Computed values

the Pm-3m CsPbBr3(100)/P63mc AlN(10-10) interface was studied in r2SCAN+rVV10, where its work of separation (WoS) equals 1.16 J m⁻², its d_min (film–substrate) equals 2.33 Å and its interface dipole potential equals -0.219 eV. Pt on Cd2SeTe(001) was studied in r2SCAN with HSE06 band edges (remark: this method failed a lab check: a barrier's change between two contacts on one III–V crystal; this method failed a lab check: a barrier's change between two nitrides or other such compounds on Si or Ge), where its n-type Schottky barrier height equals 0.159 eV and its p-type Schottky barrier height equals 0.938 eV. Within r2SCAN+rVV10 with HSE06 band edges, Fm-3m Pd(111) on Pca21 ZrO2(110) (remark: this method failed a lab check: a barrier's change between two metals on one substrate) is found to have an n-type Schottky barrier height of 2.73 eV and a p-type Schottky barrier height of 2.77 eV. Within r2SCAN+rVV10, the R3m InGaZnO4(11-20)/I4mm Pb2ZrTiO6(110) [perovskite (100)] interface is found to have a work of separation (WoS) of 1.99 J m⁻², a d_min (film–substrate) of 1.98 Å and an interface dipole potential of 0.525 eV. Within r2SCAN+rVV10, a bilayer with GaS on top of SnSe is found to have an areal binding energy of 16.6 meV/Å^2, an interlayer distance d of 3.37 Å and an interface dipole energy of -0.0494 eV. the Pm-3m Na3OCl(110)/P31c Si3N4(10-10) interface was studied in r2SCAN+rVV10, where its work of separation (WoS) equals 2.62 J m⁻², its d_min (film–substrate) equals 1.59 Å and its interface dipole potential equals -2.84 eV. a bilayer with BiITe on top of InSe was studied in HSE06 with r2SCAN's spin-orbit shift, where its theoretical band gap Eg of InSe equals 2.39 eV and its theoretical band gap Eg of BiITe equals 1.17 eV. Within r2SCAN+rVV10, the Fm-3m La(110)/Pnma LaYO3(100) interface is found to have a d_min (film–substrate) of 2.29 Å and an interface dipole potential of 0.947 eV. β-Ga2O3/β-Al0.75In0.25GaO3 on β-AlIn0.5Ga0.5O3(001) was studied in a dielectric-dependent hybrid+SOC, where its CBO (β-Al0.75In0.25GaO3 relative to β-Ga2O3) equals 0.440 eV, its theoretical band gap Eg of β-Ga2O3 equals 4.89 eV and its theoretical band gap Eg of β-Al0.75In0.25GaO3 equals 5.36 eV. R-3m NiBr2(0001) on R-3m Sb2Te3(0001) was studied in r2SCAN+rVV10, where its work of separation (WoS) equals 0.214 J m⁻², its d_min (film–substrate) equals 3.74 Å and its interface dipole potential equals 0.162 eV. P-3m1 Er2O2Se(0001)/Fd-3m Si(111), coincidence cell 4 was studied in r2SCAN+rVV10 with HSE06 band edges (remark: 4f levels left out), where its VBO (Er2O2Se relative to Si) equals -1.25 eV and its CBO (Er2O2Se relative to Si) equals 0.613 eV. Within HSE06 with r2SCAN's spin-orbit shift, GaGeTe on InSe is found to have a theoretical band gap Eg of InSe of 2.39 eV and a theoretical band gap Eg of GaGeTe of 1.58 eV.